First-principles data

r²SCAN predicts that the vacancy–H complex (V_{O}–H_{i}) in baddeleyite (ZrO2) (q = -1, 4-fold coordinated O site, host O–Zr bond lengths 2.15–2.27 Å) has a Bader charge of Zr (one atom 1.9 Å from the defect's centre) of 2.34 e, a Bader charge of Zr (one atom 2.0 Å from the defect's centre) of 2.38 e, a Bader charge of Zr (one atom 2.4 Å from the defect's centre) of 2.56 e, a Bader charge of O (mean over 2 atoms 2.4 Å from the defect's centre) of -1.36 e, a Bader charge of O (one atom 2.7 Å from the defect's centre) of -1.30 e and a Bader charge of O (one atom 2.8 Å from the defect's centre) of -1.31 e.